First-principles data

Q: What does r2SCAN+rVV10 give for PdRuF$_{7}$ in P$\bar{1}$?
A: The maximum local magnetic moment is 1.46 Bohr magnetons, the magnetic polarization J is 0.00 T and the FM stabilisation energy against the most favourable competing order is -103 meV per magnetic atom.

Q: What does r2SCAN give for rock-salt YP in Fm-3m?
A: The total magnetic moment per atom is 0.00 μB per atom.

Task: estimate the r2SCAN result for PbHgF$_{8}$ in C2/m.
Answer: calculated density 5.19 g/cm³ and crystal binding energy relative to isolated atoms 2.55 eV atom⁻¹

Task: estimate the r2SCAN+rVV10 result for YInCl$_{4}$ in C2/c.
Answer: theoretical direct gap E$_{g}$^dir 3.62 eV